Calculated properties

Br3KSr (Cmcm, no. 63), (110) facet, t_film = 12.6 Å by HISS+SOC (remark: doubtful: it includes the strain energy of another functional's geometry) → surface energy 0.27 J/m2
Al2SSi (I-42d, no. 122), (110) facet, t_film = 11.7 Å by r2SCAN+D4 → surface energy 0.92 J/m2
CsHSe (R3m, no. 160), (11-20) facet, t_film = 8.4 Å by HSE06 (remark: doubtful: it includes the strain energy of another functional's geometry) → surface energy 0.14 J/m2
Nb4SnC2S (P-6m2), (11-20) surface, 8.1 Å film by r2SCAN → surface energy 2.11 J/m2
NiSi (Pmmn, no. 59), (110) facet, t_film = 8.8 Å by PET-OMat-S (machine-learned potential) → surface energy 0.97 J/m2
Ta4C2N (R-3m), (11-20) surface, 6.2 Å film by r2SCAN → surface energy 3.28 J/m2
PdAgF4 (C2/m), (100) surface, 14.3 Å film by r2SCAN (remark: doubtful: it includes the strain energy of another functional's geometry) → surface energy 0.20 J/m2
AlCoRh2 (Fm-3m, no. 225), (110) facet, t_film = 6.3 Å by rMS-RPBEl (remark: doubtful: it includes the strain energy of another functional's geometry) → surface energy 1.99 J/m2
AgCu8 (R-3), (0001) surface, 12.5 Å film by PET-OMAD-S (machine-learned potential) → surface energy 1.68 J/m2
B2CoMo2 (Immm, no. 71), (100) facet, t_film = 6.3 Å by HSE06 (remark: doubtful: it includes the strain energy of another functional's geometry) → surface energy 4.25 J/m2
Co2MoTi3 (P4/mmm, no. 123), (101) facet, t_film = 8.6 Å by EAM (force field) → surface energy 1.94 J/m2
RuAsSe (P21), (100) surface, 11.2 Å film by PBEsol → surface energy 1.05 J/m2
orthorhombic CoGeMn, (001) facet, t_film = 14.0 Å by PET-OMat-S (machine-learned potential) → surface energy 2.10 J/m2
SrZn (Pnma, no. 62), (001) facet, t_film = 9.3 Å by PET-MAD-S 1.6 (machine-learned potential) → surface energy 0.55 J/m2
NaP (P2_12_12_1, no. 19), (001) facet, t_film = 10.0 Å by LDA (remark: doubtful: it includes the strain energy of another functional's geometry) → surface energy 0.38 J/m2
Ba2O4Ta (I4/mmm, no. 139), (001) facet, t_film = 19.9 Å by r2SCAN → surface energy 0.42 J/m2
Au8SnZn2 (C2/m, no. 12), (100) facet, t_film = 14.1 Å by PBEsol → surface energy 1.10 J/m2
Co2GaZn2 (P4/mbm, no. 127), (100) facet, t_film = 8.8 Å by HSE06 (remark: doubtful: it includes the strain energy of another functional's geometry) → surface energy 0.42 J/m2
Cu4PdPt4 (I4/mmm, no. 139), (110) facet, t_film = 11.3 Å by TM (remark: doubtful: it includes the strain energy of another functional's geometry) → surface energy 2.35 J/m2
F3InMn (Ama2, no. 40), (100) facet, t_film = 6.1 Å by r2SCAN (remark: not the ground state) → surface energy 0.23 J/m2
AuMgZn2 (I4/mmm, no. 139), (100) facet, t_film = 10.1 Å by HISS+SOC (remark: doubtful: it includes the strain energy of another functional's geometry) → surface energy 1.11 J/m2
SbSiV (P4/nmm, no. 129), (100) facet, t_film = 5.3 Å by r2SCAN+rVV10 → surface energy 1.77 J/m2
CoTeO3 (Pnma), (100) surface, 12.0 Å film by HISS (remark: not the ground state; doubtful: it includes the strain energy of another functional's geometry) → surface energy 0.51 J/m2
FePd6Zn5 (C2/m, no. 12), (100) facet, t_film = 6.5 Å by PBEsol → surface energy 1.44 J/m2